First-principles data

r2SCAN+rVV10 run on the 180° domain wall on (10-10) in wurtzite Ga0.667Y0.333N, the zigzag inversion boundary IDB*, one random arrangement of 216 sites finished: mean bond length of Ga (inside a domain) = 1.980 Å, mean bond length of Y (inside a domain) = 2.254 Å, mean bond length of Ga (at the wall) = 1.973 Å, mean bond length of Y (at the wall) = 2.255 Å
r2SCAN+rVV10 run on the 180° domain wall on (10-10) in wurtzite Ga0.565Sc0.435N, the zigzag inversion boundary IDB*, one random arrangement of 216 sites finished: mean bond length of Ga (inside a domain) = 1.965 Å, mean bond length of Sc (inside a domain) = 2.090 Å, mean bond length of Ga (at the wall) = 1.962 Å, mean bond length of Sc (at the wall) = 2.093 Å
r2SCAN+rVV10 run on wurtzite Al0.167Ga0.833N, 180° domain wall, (10-10) wall plane, the zigzag inversion boundary IDB*, one random arrangement of 216 sites finished: mean bond length of Ga (inside a domain) = 1.943 Å, mean bond length of Al (inside a domain) = 1.893 Å, mean bond length of Ga (at the wall) = 1.938 Å, mean bond length of Al (at the wall) = 1.887 Å
r2SCAN+rVV10 run on the 180° domain wall on (21-30) in wurtzite GaN, an IDB* with a kink every 2½ cells, whose step moves those kinks, at +3% biaxial strain across the polar axis finished: mean bond length of Ga (inside a domain) = 1.974 Å, mean bond length of Ga (at the wall) = 1.971 Å, mean bond length of Ga (at the moving wall's transition state) = 1.979 Å
r2SCAN+rVV10 run on wurtzite Ga0.750In0.250N, 180° domain wall, (10-10) wall plane, the zigzag inversion boundary IDB*, one random arrangement of 216 sites finished: mean bond length of Ga (inside a domain) = 1.958 Å, mean bond length of In (inside a domain) = 2.125 Å, mean bond length of Ga (at the wall) = 1.951 Å, mean bond length of In (at the wall) = 2.128 Å
r2SCAN+rVV10 run on anatase-phase TiO2 in which 4 Ga and 4 Sb replace Ti atoms in a cell of 8 formula units, lowest arrangement found, stress-free, space group P2/c (remark: not checked against measurements) finished: mean bond length of Ga = 1.973 Å, effective coordination number of Ga = 5.9, mean bond length of Sb = 1.984 Å, effective coordination number of Sb = 6
r2SCAN+rVV10 run on rutile TiO2 with 2 Ga for Ti and 1 O vacancy in 8 formula units, lowest arrangement found, (110) film clamped to the lattice of RuO2, space group P1 (remark: not checked against measurements; for one orientation of the dopants) finished: mean bond length of Ga = 1.930 Å, shortest bond of Ga = 1.871 Å, effective coordination number of Ga = 4.9, largest displacement of Ga from its ideal site = 0.37 Å, mean bond length of Ti = 1.943 Å, shortest bond of Ti = 1.763 Å
r2SCAN+rVV10 run on rutile TiO2 supercell (8 formula units) containing 1 oxygen vacancy and 2 Ga substituting for Ti, lowest arrangement found, (110) film at -2% biaxial strain, space group Cm (remark: not checked against measurements; for one orientation of the dopants) finished: mean bond length of Ga = 1.896 Å, shortest bond of Ga = 1.857 Å, effective coordination number of Ga = 5, largest displacement of Ga from its ideal site = 0.38 Å, mean bond length of Ti = 1.918 Å, shortest bond of Ti = 1.727 Å